Computed values

* Mg6GaGe2 (space group P-62m): r2SCAN ratio of the second-greatest to the greatest of the three principal plasma energies 0.44, share of sunlight that a flat surface absorbs 40 %, transmittance of daylight through a film 10 nm thick 10 %, plasmonic quality −ε1/ε2 at 633 nm 0.00, reflectance at 633 nm 58 %, contrast of the reflectance between polarisations at 633 nm 5 points
* Os6CaSi4 (space group P-6m2, #187): a learned potential, at 300 K with vibrations, on a structure that the potential relaxed and DFT didn't volume at 300 K with vibrations by a learned potential 14.86 Å³ per atom
* Li2NiO3 (space group C2/m): r2SCAN+U net magnetic moment 0.00 μB per atom
* Li2Ti3Pt2AuIn3 (space group I-4m2): HSEsol electronic permittivity 19.12, lowest optical vibration at Γ 69 cm⁻¹, highest vibration at Γ, with the longitudinal shift 414 cm⁻¹
* TiSiO4 (space group Cmcm, #63): HSE06 calculated least direct gap 3.61 eV, density 3.55 g/cm³, energy above competing phases 161 meV/atom
* Mn2Bi2O7 (space group Fd-3m, #227), double counting: following, bands: pbesol, kelvin: 600, wavelength: 633: PBEsol+DMFT at 600 K with no U on the anions, paramagnetic, at long wavelengths long-wave refractive index by DMFT 3.07
* B1 TbSb: r2SCAN+rVV10 ratio of the second-greatest to the greatest of the three principal plasma energies 1, share of sunlight that a flat surface absorbs 60 %, transmittance of daylight through a film 10 nm thick 36 %, plasmonic quality −ε1/ε2 at 633 nm 0.00, reflectance at 633 nm 39 %, contrast of the reflectance between polarisations at 633 nm 0 points
* BiTlTe2 (space group P6_3/mmc, #194), (10-11) surface plane: r2SCAN+rVV10 surface energy 0.40 J/m²
* SnGe2O6 (space group C2/c, #15): r2SCAN shear modulus 50 GPa, Young's modulus 124 GPa
* LiAlC2N4 (space group I-42d, #122), (101) surface plane: r2SCAN surface energy 0.70 J/m²
* Ti4SiN3 (space group P6_3/mmc, #194): r2SCAN formation energy -1.62 eV per atom
* NiFeB2 (space group P2_1/m, #11), (102) surface plane: r2SCAN work function 4.89 eV
* CoBa2NaN2 (space group P4_2/mnm, #136): r2SCAN largest atomic moment 1.61 μB, magnetisation 0.18 T, lead of parallel spins over the best other order 2 meV per magnetic atom
* AgCuSb2Se4 (space group P21/m): HSE06 calculated band gap 1.23 eV
* NbO2 (space group C2/m): r2SCAN bulk modulus 181 GPa [expt.: NbO2 (tetragonal, I41/a): bulk modulus = 234.19 GPa (296 K, isothermal, Hill average from single-crystal constants, ultrasonic pulse)]
* FeCaF5 (space group P2_1/c, #14): r2SCAN+U density 3.19 g/cm³, energy above competing phases 15 meV/atom [expt.: density = 3.22 g/cm³]
* Cu2Sr5O8 (space group I4/mmm, #139), (112) surface plane: r2SCAN+U surface energy 1.05 J/m²
* Mg3B4H2 (space group P-3m1, #164), spin-orbit: if heavy: anisotropic Eliashberg theory in r2SCAN superconducting temperature by anisotropic Eliashberg theory in r2SCAN, with any correction for spin-orbit coupling 39.2 K
* ordered Sr2AlTa0.5Nb0.5O6 (space group P4/mmm, #123): Meep, on r2SCAN with the gap of HSE06 wire-grid extinction ratio at 193 nm 38.1 dB, wire-grid transmittance at 193 nm 26 %
* Sn2CaN2 (space group R-3m, #166): r2SCAN bulk modulus 36 GPa
* CuTlO (space group Pnma, #62), (100) surface plane: r2SCAN surface energy 0.13 J/m²
* AgCrS2 (space group R3m): r2SCAN shear modulus 32 GPa, Young's modulus 86 GPa
* HBO2 (space group R-3m, #166): r2SCAN+U calculated least direct gap 8.66 eV
* Zr2O3S (space group Pca21): r2SCAN volume 12.7 Å³ per atom
* KZnN (space group P63/mmc): r2SCAN net magnetic moment 0.00 μB per atom
* Cu8GeS6 (space group Pmn2_1, #31): r2SCAN formation energy -0.24 eV per atom [expt.: formation enthalpy = -425.9 kJ/mol, or -0.2943 eV/atom (α, 298 K, EMF)]
* Ti3Ge (space group Cmcm, #63): r2SCAN formation energy -0.46 eV per atom
* NaAgIn2Se4 (space group P2/c): r2SCAN+rVV10 formation energy -0.74 eV per atom
* VSn2Pb4SbO13 (space group P2_1, #4): r2SCANh formation energy -1.73 eV per atom
* inverse spinel Al2NiO4 (space group Imma, #74): r2SCAN+U+rVV10 volume 9.2 Å³ per atom
* Al2BeSiO6 (space group Pnma, #62): r2SCAN density 3.88 g/cm³, energy above competing phases 80 meV/atom, cohesive energy 6.36 eV/atom
* WSc3N (space group Pm-3m, #221), (100) surface plane: r2SCAN surface energy 1.36 J/m²